Calculated properties

- Si(100)(2×1)-Cl, one Cl atop each dimer atom, etch step (*Si)SiCl3 + *Si-Cl → *Si-*Si + SiCl4(g) (SiCl4 leaving, with a neighbour's Cl; once the site has reacted with 2 Cl2), A = 1.18 nm² per surface cell: r2SCAN+rVV10 (remark: includes the strain of a crowded layer) zero-point-energy contribution to the activation barrier -0.03 eV, zero-point vibrational energy correction to the reaction energy, final state the separated products -0.04 eV